r²SCAN predicts that a near-interface Si dangling bond with three C neighbours at nitrided SiO2 on the (0001) and (000-1) faces of 4H-SiC (0.7 Å into the 4H-SiC from interface 1, the Si face, (0001), of 4H-SiC against nitrided SiO2, total charge +1, reaction: Si-H → bare Si + H in a nearby bond) (remark: one path at one site in one model; the same calculation in HSE06 missed its lab check) has a reverse barrier of 0.11 eV. HISS gives a regular O atom near the interface of amorphous HfO2 on amorphous InGaZn4O7 (3.1 Å into the amorphous HfO2 from interface 2, total charge +1, reaction: O-H → H on another O, sought towards the channel's middle) (remark: one path at one site in one model; the products have a lower arrangement; not checked against measurements) a reverse barrier of 0.26 eV and a reaction energy (final less initial state) of 0.20 eV.